[LDA on r2SCAN+rVV10 geometries] unsupported (011) nanosheet comprising 8 cationic layers of orthorhombic Pca21-Hf₀.₅Zr₀.₅O₂, polar axis c, Hf and Zr in alternate planes, with 1 × (O replaced by 2 F) on each face per 37 Å² cell, faces named by its polarization as cut (remark: not checked against measurements; the film left that phase as it relaxed, and what it became depends on the search; rough, as the bare film leaves this phase): energy of the exchange reaction between the bare film and HF, evolving H₂O, per O replaced by 2 F (negative if exothermic) = -2.274 eV